Simulation summary

Ni7Pt5Fe4 in #115, substitutional Ag impurity at the Pt site (Ag_Pt) (next to 4 Fe and 8 Ni), with 10% silver | DFT-PBEsol | density of states within about 0.4 eV of the Fermi level: 0.909 states/eV per atom | spin polarisation near the Fermi level: -53.06 % | net spin moment of the cell: 37.47 μB | largest spin moment on one atom: 3.072 μB